Calculations on La2 Pd1 Sn2 (C2/m) with r2SCAN yield a mean Bader charge (La) of 1.42 e, a mean Bader charge (Pd) of -1.06 e and a mean Bader charge (Sn) of -0.89 e.
Calculations on Ga14 Sn1 Zn1 (P4/mmm) with r2SCAN yield a mean Bader charge (Zn) of 0.09 e, a mean Bader charge (Ga) of -0.01 e and a mean Bader charge (Sn) of 0.06 e.
With r2SCAN, we obtain for Na1 Rb1 Tl4 (P6/mmm) a mean Bader charge (Rb) of 0.74 e, a mean Bader charge (Na) of 0.81 e and a mean Bader charge (Tl) of -0.39 e.
With r2SCAN, we obtain for Au2 In1 La1 Sn1 (P4/nmm) a mean Bader charge (La) of 1.61 e, a mean Bader charge (Au) of -1.11 e, a mean Bader charge (In) of 0.37 e and a mean Bader charge (Sn) of 0.23 e.
With r2SCAN, we obtain for Au1 Ca1 Mg2 (Cmcm) a mean Bader charge (Ca) of 1.34 e, a mean Bader charge (Mg) of 0.97 e and a mean Bader charge (Au) of -3.28 e.
Calculations on Co3 Gd2 Si5 (Ibam) with r2SCAN yield a mean Bader charge (Gd) of 1.53 e, a mean Bader charge (Co) of -0.72 e and a mean Bader charge (Si) of -0.18 e.
With r2SCAN, we obtain for MoFe3 (P4/mmm) a mean Bader charge (Mo) of 0.22 e and a mean Bader charge (Fe) of -0.07 e.
Calculations on Ag4 La1 Y3 (P4/mmm) with r2SCAN yield a mean Bader charge (La) of 1.24 e, a mean Bader charge (Y) of 1.60 e and a mean Bader charge (Ag) of -1.51 e.
Calculations on Cr4 Ir5 Zn1 (P4/mmm) with r2SCAN yield a mean Bader charge (Cr) of 0.98 e, a mean Bader charge (Ir) of -0.89 e and a mean Bader charge (Zn) of 0.50 e.
Calculations on As4 Cu8 Sr1 (I4/m) with r2SCAN yield a mean Bader charge (Sr) of 1.47 e, a mean Bader charge (Cu) of 0.18 e and a mean Bader charge (As) of -0.72 e.
Calculations on Bi1 Se2 Y4 (Cmcm) with r²SCAN+rVV10 yield a mean Bader charge (Y) of 1.40 e, a mean Bader charge (Bi) of -1.98 e and a mean Bader charge (Se) of -1.80 e.
With r2SCAN, we obtain for ScMgAl (P63/mmc) a mean Bader charge (Sc) of 1.23 e, a mean Bader charge (Mg) of 1.44 e and a mean Bader charge (Al) of -2.67 e.